First-principles data

- cubic magnesium oxide (MgO) (space group Fm-3m, No. 225), Os_Mg, charge +2, spin 1, about D4h symmetry, nucleus: O with 6 Mg at 2.09 to 2.13 Å, 3.62 Å from the atom with the most spin, mean of 8 alike: DFT-HSE06 principal component of A(¹⁷O) with the smallest absolute value -0.04 MHz, oxygen-17 hyperfine interaction tensor eigenvalue with the middle absolute value 0.07 MHz, ¹⁷O principal hyperfine coupling constant (largest in magnitude) -0.52 MHz, core-polarization contribution to the ¹⁷O isotropic hyperfine coupling constant 0.05 MHz
- α-quartz germanium dioxide (space group P3_121, No. 152), Ti_Ge, charge +1, spin 1/2, about C1 symmetry, nucleus: O with 1 Ge at 1.76 Å and 1 Ti at 1.76 Å, 2.88 Å from the atom with the most spin: DFT-HSE06 (remark: a lower, rearranged state exists) principal component of A(¹⁷O) with the smallest absolute value 1.57 MHz, oxygen-17 hyperfine interaction tensor eigenvalue with the middle absolute value 2.26 MHz, ¹⁷O principal hyperfine coupling constant (largest in magnitude) -12.5 MHz, core-polarization contribution to the ¹⁷O isotropic hyperfine coupling constant 4.17 MHz
- HZO (HfZrO4) (space group Pc, No. 7), Ti_Hf-Al_Zr, polar orthorhombic phase, Hf and Zr in alternate (001) planes, charge -2, spin 1/2, about C1 symmetry, nucleus: O with 1 Ti at 2.02 Å and 2 Zr at 2.03 to 2.15 Å, 2.02 Å from the atom with the most spin: DFT-HSE06 principal component of A(¹⁷O) with the smallest absolute value 1.76 MHz, oxygen-17 hyperfine interaction tensor eigenvalue with the middle absolute value 4.24 MHz, ¹⁷O principal hyperfine coupling constant (largest in magnitude) 4.76 MHz, core-polarization contribution to the ¹⁷O isotropic hyperfine coupling constant -0.89 MHz
- beta-Ga2O3 (space group C2/m), Fe on Ga's site next to Ge on Ga's site, charge +1, spin 5/2, on the Ga site with 4 O at a mean 1.84 Å and the Ga site with 6 O at a mean 2.00 Å, about C1 symmetry, nucleus: O with 3 Ga at 1.85 to 2.09 Å and 1 Fe at 2.10 Å, 2.1 Å from the atom with the most spin: DFT-HSE06 principal component of A(¹⁷O) with the smallest absolute value -7.00 MHz, oxygen-17 hyperfine interaction tensor eigenvalue with the middle absolute value -7.12 MHz, ¹⁷O principal hyperfine coupling constant (largest in magnitude) -14.9 MHz, core-polarization contribution to the ¹⁷O isotropic hyperfine coupling constant 1.89 MHz
- rutile titanium dioxide (space group P4_2/mnm, No. 136), Tc_Ti, charge +1, spin 1, about C2 symmetry, nucleus: O with 1 Tc at 1.90 Å and 2 Ti at 2.03 to 2.07 Å, 1.9 Å from the atom with the most spin, mean of 2 alike: DFT-HSE06 principal component of A(¹⁷O) with the smallest absolute value 4.06 MHz, oxygen-17 hyperfine interaction tensor eigenvalue with the middle absolute value 10.4 MHz, ¹⁷O principal hyperfine coupling constant (largest in magnitude) -11.3 MHz, core-polarization contribution to the ¹⁷O isotropic hyperfine coupling constant 1.17 MHz
- rutile tin dioxide (space group P4_2/mnm, No. 136), Ir_Sn, charge +2, spin 1/2, about D2h symmetry, nucleus: O with 3 Sn at 2.05 to 2.08 Å, 3.8 Å from the atom with the most spin, mean of 4 alike: DFT-HSE06 principal component of A(¹⁷O) with the smallest absolute value -1.21 MHz, oxygen-17 hyperfine interaction tensor eigenvalue with the middle absolute value -1.81 MHz, ¹⁷O principal hyperfine coupling constant (largest in magnitude) -5.16 MHz, core-polarization contribution to the ¹⁷O isotropic hyperfine coupling constant 0.92 MHz
- hexagonal lanthanum oxide (space group P-3m1, No. 164), Zn_La, charge +1, spin 1, about Cs symmetry, nucleus: O with 1 Zn at 2.00 Å and 3 La at 2.45 to 2.63 Å, 3.1 Å from the atom with the most spin: DFT-HSE06 (remark: a lower, rearranged state exists) principal component of A(¹⁷O) with the smallest absolute value 1.78 MHz, oxygen-17 hyperfine interaction tensor eigenvalue with the middle absolute value -3.25 MHz, ¹⁷O principal hyperfine coupling constant (largest in magnitude) -11.6 MHz, core-polarization contribution to the ¹⁷O isotropic hyperfine coupling constant 5.16 MHz
- baddeleyite-type hafnium oxide, Sc_Hf-C_O, charge 0, spin 1/2, on the O site with 3 Hf at a mean 2.08 Å, about C1 symmetry, nucleus: O with 1 C at 1.39 Å, 1 Sc at 2.11 Å and 2 Hf at 2.23 to 2.73 Å, 1.39 Å from the atom with the most spin: DFT-HSE06 principal component of A(¹⁷O) with the smallest absolute value 4.04 MHz, oxygen-17 hyperfine interaction tensor eigenvalue with the middle absolute value 6.21 MHz, ¹⁷O principal hyperfine coupling constant (largest in magnitude) -50.4 MHz, core-polarization contribution to the ¹⁷O isotropic hyperfine coupling constant 14.7 MHz
- α-alumina (space group R-3c, No. 167), Mg_Al-Ca_Al, charge -1, spin 1/2, about C1 symmetry, nucleus: O with 4 Al at 1.86 to 1.98 Å, 4.93 Å from the atom with the most spin: DFT-HSE06 principal component of A(¹⁷O) with the smallest absolute value -0.01 MHz, oxygen-17 hyperfine interaction tensor eigenvalue with the middle absolute value 0.03 MHz, ¹⁷O principal hyperfine coupling constant (largest in magnitude) -9.83 MHz, core-polarization contribution to the ¹⁷O isotropic hyperfine coupling constant 2.55 MHz
- monoclinic zirconia (space group P2_1/c, No. 14), Ta_Zr-Si_Zr, charge 0, spin 1/2, about C1 symmetry, nucleus: O with 3 Zr at 2.07 to 2.17 Å, 2.8 Å from the atom with the most spin: DFT-HSE06 (remark: this charge is never the stable one) principal component of A(¹⁷O) with the smallest absolute value -24.2 MHz, oxygen-17 hyperfine interaction tensor eigenvalue with the middle absolute value -24.3 MHz, ¹⁷O principal hyperfine coupling constant (largest in magnitude) -32.3 MHz, core-polarization contribution to the ¹⁷O isotropic hyperfine coupling constant 1.53 MHz
- cubic yttrium oxide (space group Ia-3, No. 206), Al_Y-Al_Y, charge +1, spin 1/2, on the Y site with 6 O at a mean 2.28 Å and the Y site with 6 O at a mean 2.28 Å, about C1 symmetry, nucleus: O with 1 Al at 1.85 Å and 3 Y at 2.34 to 2.38 Å, 2.48 Å from the atom with the most spin: DFT-HSE06 (remark: a lower, rearranged state exists) principal component of A(¹⁷O) with the smallest absolute value -8.01 MHz, oxygen-17 hyperfine interaction tensor eigenvalue with the middle absolute value -8.16 MHz, ¹⁷O principal hyperfine coupling constant (largest in magnitude) -58.5 MHz, core-polarization contribution to the ¹⁷O isotropic hyperfine coupling constant 14.0 MHz
- bixbyite indium oxide, N_O-Ga_In, charge 0, spin 1/2, on the In site with 6 O at a mean 2.19 Å, about C1 symmetry, nucleus: O with 3 In at 2.10 to 2.20 Å and 1 Ga at 2.25 Å, 2.69 Å from the atom with the most spin: DFT-HSE06 principal component of A(¹⁷O) with the smallest absolute value -11.4 MHz, oxygen-17 hyperfine interaction tensor eigenvalue with the middle absolute value -12.2 MHz, ¹⁷O principal hyperfine coupling constant (largest in magnitude) -49.6 MHz, core-polarization contribution to the ¹⁷O isotropic hyperfine coupling constant 10.3 MHz
- InGaZnO4 (space group P2/m), W on In's site next to Zn on Ga's site, Ga and Zn ordered in rows, charge 0, spin 1, on the In site with 6 O at a mean 2.19 Å, about Cs symmetry, nucleus: O with 1 Zn at 2.02 Å, 1 W at 2.03 Å and 2 In at 2.21 to 2.23 Å, 2.03 Å from the atom with the most spin, mean of 2 alike: DFT-HSE06 (remark: sensitive to the k-mesh) principal component of A(¹⁷O) with the smallest absolute value 0.04 MHz, oxygen-17 hyperfine interaction tensor eigenvalue with the middle absolute value 1.00 MHz, ¹⁷O principal hyperfine coupling constant (largest in magnitude) -6.80 MHz, core-polarization contribution to the ¹⁷O isotropic hyperfine coupling constant 0.15 MHz